Computed values

r2SCAN meta-GGA gives triclinic AuCuF5 [P-1] (T/K = 300) a lattice heat conductivity of 1.9 W/(m K), a κ_L (isotopically pure) of 1.9 W/(m K), a lattice thermal conductivity at a grain size of 100 nm of 1.8 W/(m K), a lattice thermal diffusivity of 0.74 mm²/s, a heat capacity at constant volume (C_v) of 2.57 MJ/(m³ K) and a heat-capacity-weighted anharmonic phonon linewidth as a percentage of frequency of 7.7. r2SCAN meta-GGA gives alpha-zinc metaphosphate (T/K = 300) a lattice heat conductivity of 4.2 W/(m K), a κ_L (isotopically pure) of 4.2 W/(m K), a lattice thermal conductivity at a grain size of 100 nm of 3.5 W/(m K), a lattice thermal diffusivity of 1.8 mm²/s, a heat capacity at constant volume (C_v) of 2.32 MJ/(m³ K) and a heat-capacity-weighted anharmonic phonon linewidth as a percentage of frequency of 2.4.